First-principles data

AgSb(PO₄)₂ in P-3, holes
functional: HSE06+SOC
S (900 K, doping 1e+18 cm⁻³): 838 uV/K
S (900 K, doping 1e+19 cm⁻³): 640 uV/K
S (900 K, doping 1e+20 cm⁻³): 442 uV/K
S (900 K, doping 1e+21 cm⁻³): 248 uV/K

YAsSe in Pnma, holes
functional: HSE06+SOC
S (900 K, doping 1e+18 cm⁻³): -69 uV/K
S (900 K, doping 1e+19 cm⁻³): -30 uV/K
S (900 K, doping 1e+20 cm⁻³): 87 uV/K
S (900 K, doping 1e+21 cm⁻³): 88 uV/K